crystal  space group  case  functional  remark  result
1T-TiSe2  -  -  rVV10  -  N(E) within ~0.4 eV of EF 0.408 states/eV per atom
Nb2Ga3Al3  No. 115  neutral gallium antisite on the aluminum site (next to 4 Al, 4 Ga and 4 Nb), 32-atom host supercell, chemical potentials taken from the elemental phases  rSCAN  doubtful: it includes the strain energy of another functional's geometry  defect formation enthalpy ΔHf 0.29 eV
CaLa2Ni4Ga2  No. 12  -  PET-OMat-S (machine-learned potential)  -  compression modulus 75 GPa
Y4CuIn  P21/m  (100) surface, 10.4 Å film  DFT (PBEsol)  -  theoretical band gap Eg 0.00 eV
LaScCu3Ni  No. 156  -  BEEF-vdW  -  N(E) within ~0.4 eV of EF 0.736 states/eV per atom; mixing energy relative to LaScCu4 and LaScNi4 in the P6/mmm structure -6.839 meV atom⁻¹
Y5Cu4Ga(110) surface  No. 123  film thickness 4.9 Å  HSE12s  doubtful  N(E) within ~0.2 eV of EF 0.936 states/eV per atom
MnAuAg(110) surface  No. 107  film thickness 11.8 Å  HSEsol  -  WF 4.45 eV
CaSn2S5  No. 59  atomically thin sheet, 1 ML  r2SCAN+D3(BJ)  -  cleavage energy 0.25 J/m²
NaScS2(11-20) surface  No. 166  film thickness 5.6 Å  HISS  -  theoretical band gap Eg 2.91 eV
ZrTe3  No. 11  substitutional hafnium on the zirconium site, substitution level 1/8  rVV10  -  ΔE_sub 0.39 eV
SnTaNbO6  No. 8  -  mBEEF  doubtful  hole effective mass (harmonic mean over directions) 2.508 m0
Ca2LaCu4Si4  No. 12  -  DFT (r2SCAN)  -  N(E) within ~0.4 eV of EF 0.414 states/eV per atom
FeCuAl  No. 129  -  PET-OMat-S (machine-learned potential)  -  ΔEf -0.23 eV per atom
RaSr2F6(100) surface  No. 139  film thickness 4.2 Å  PET-MAD-S 1.6+D3(BJ) (machine-learned potential)  -  γ_surf 0.62 J/m²
NaHCN2  Pbcm  neutral O interstitial, 40-atom cell  HISS  -  theoretical largest energy gap near the Fermi level 5.368 eV; theoretical energy of the lowest unoccupied state relative to the highest occupied state 5.368 eV
Pt8Pd(110) surface  No. 139  film thickness 5.9 Å  r2SCAN+SOC  doubtful: it includes the strain energy of another functional's geometry  γ_surf 2.06 J/m²
In2PSb  No. 164  neutral indium antisite on the phosphorus site (site 2 of 2), 36-atom host supercell, chemical potentials taken from the elemental phases  DFT (PBEsol)  doubtful  defect formation enthalpy ΔHf 0.48 eV
Rb2PdO2(010) surface  No. 71  film thickness 6.1 Å  DFT (LDA)  -  EA 1.02 eV
nevskite (BiSe)  P-3m1  V substituting for Bi (site 1 of 3), 1 in 18  HSE06+D3(BJ)  doubtful: it includes the strain energy of another functional's geometry  ΔE_sub -1.30 eV
Y2ZrZn3  P-3m1  (10-10) surface, 12.6 Å film  AM05  doubtful: it includes the strain energy of another functional's geometry  γ_surf 1.61 J/m²
Hf2SnS6  P-31m  sheet, 2 layers  optB88-vdW  -  IP 6.99 eV
CaPd4Ga2Al(10-10) surface  No. 166  film thickness 6.2 Å  DFT (r2SCAN)  -  avg. NN distance rNN 2.544 Å; distance between the top and bottom atomic planes of the slab 6.134 Å; minimum atomic pair distance r_min 2.383 Å
Ta5Nb4Ru  No. 123  -  DFT (PBEsol)  -  elastic constant C33 303.2 GPa; elastic constant C44 58.69 GPa; Poisson's ratio (Voigt–Reuss–Hill average) 0.366; polycrystalline P-wave velocity 4.671 km s⁻¹; vt (polycrystal) 2.150 km s⁻¹; elastic-constant Debye temperature TD 279.9 K
Tl2SiSe3  P-1  neutral Se-on-Tl antisite (8-fold site), 36-atom cell  mBEEF  doubtful  total spin magnetic moment of the cell 0.999 Bohr magnetons; maximum site-projected spin moment 0.284 Bohr magnetons